{"compound": "tetragonal Sn(100)/hexagonal NiAs(10-11), lattice match 4", "method": "r2SCAN+rVV10", "minimum atom–atom distance between film and substrate [angstrom]": 2.52, "contact potential difference Φ(Sn) − Φ(NiAs) [eV]": -0.682}
{"compound": "Fm-3m Ag(111) on P21/c Ba2TiO4(10-1)", "method": "r2SCAN+rVV10", "minimum atom–atom distance between film and substrate [angstrom]": 2.22, "interface dipole [eV]": 1.74}
{"compound": "Cmcm CrB(010) on F-43m SiGe(110)", "method": "r2SCAN+rVV10", "minimum atom–atom distance between film and substrate [angstrom]": 2.16, "interface dipole [eV]": -0.517}
{"compound": "orthorhombic Nb₂C(100)/tetragonal Ba₂CaWO₆(101)", "method": "r2SCAN+rVV10", "minimum atom–atom distance between film and substrate [angstrom]": 2.02, "interface dipole [eV]": 3.66}
{"compound": "P42/mnm MoO2(101) on Fm-3m Li2S(110), fit 2", "method": "r2SCAN+rVV10", "minimum atom–atom distance between film and substrate [angstrom]": 1.84, "interface dipole [eV]": -0.334}
{"compound": "trigonal Ti₂O(01-11)/orthorhombic AlGaN₂(010) [wurtzite (10-10)]", "method": "r2SCAN+rVV10", "minimum atom–atom distance between film and substrate [angstrom]": 1.99, "interface dipole [eV]": -0.494}
{"compound": "cubic Ir(111)/rhombohedral Bi₂Te₂Se(0001)", "method": "r2SCAN+rVV10", "minimum atom–atom distance between film and substrate [angstrom]": 2.56, "interface dipole [eV]": 1.03}
{"compound": "Pm-3m PrMg(111) on Pn-3m SiC2N4(111)", "method": "r2SCAN+rVV10", "minimum atom–atom distance between film and substrate [angstrom]": 2.32}